Computed values

compound & case & functional & remark & result \\
\hline
Si(OEt)4 adsorbed on amorphous HfO2 with 6.7 F per nm² & coverage 0.84 per nm², intact & r²SCAN+rVV10 & not checked against measurements; one small patch, and a learned potential made the glass; the surface is metastable, as it has a lower form & E$_{ads}$ (negative for stable adsorption) -2.42 eV \\
CH$_{4}$ adsorbed on the clean β-Si$_{3}$N$_{4}$(10$\bar{1}$0) surface & coverage 0.76 per nm², intact & ωB97M-V//r²SCAN+rVV10 & not checked against measurements & E$_{ads}$ (negative for stable adsorption) -0.28 eV \\
SiH$_{2}$Cl$_{2}$ adsorbate on RuSi(110) in the CsCl structure, terminated by both Ru and Si, carrying 12.3 preadsorbed O per nm² & 0.97 nm² cell & rev-vdW-DF2 & this method missed its lab check on clean surfaces; the surface itself rearranges; it may split as it lands; the layer has a lower arrangement that the search missed; the search may have missed a lower arrangement of the layer; may include a further rebuilding of the surface & adsorption energy (negative values indicate binding) -0.41 eV \\
B$_{2}$H$_{6}$ on a GaN(0001) slab with OH on three out of four top Ga atoms and H$_{2}$O on the others & coverage 0.95 per nm², intact & ωB97M-V//r²SCAN+rVV10 & not checked against measurements; the slab has an unscreened polarization field; the surface is metastable, as it has a lower form; at best metastable, as a reacted form is lower in r2SCAN+rVV10 & E$_{ads}$ (negative for stable adsorption) -0.32 eV \\
SiMe2(NMe2)2 adsorbed on bare InP(110) & coverage 0.68 per nm², intact & HSE06-D3//r²SCAN+rVV10 & the same calculation in r2SCAN+rVV10 missed its lab check & E$_{ads}$ (negative for stable adsorption) -1.35 eV \\
CH$_{2}$CCH$_{2}$ adsorbed on Si-terminated IrSi(011) (axes b < a < c) carrying 16.5 preadsorbed Si per nm² & 1.57 nm² cell & optB88-vdW//rev-vdW-DF2 & the same calculation in rev-vdW-DF2 missed its lab check on clean surfaces; the surface itself rearranges & adsorption energy (negative values indicate binding) -2.64 eV; change in adsorption energy relative to the clean surface (positive = weaker binding) -0.95 eV \\
ethanoic acid adsorbed on an uncovered nickel (100) surface & coverage 1.04 per nm², intact & rev-vdW-DF2 & the same calculation in r2SCAN+rVV10 missed its lab check & E$_{ads}$ (negative for stable adsorption) -0.83 eV \\
H2O adsorbed on Mo(321) precovered with 1.8 acac per nm² & 1.67 nm² cell, acac: acetylacetonate & optB88-vdW//rev-vdW-DF2 & the same calculation in rev-vdW-DF2 missed its lab check on clean surfaces; the layer has a lower arrangement that the search missed & adsorption energy (negative values indicate binding) -0.74 eV \\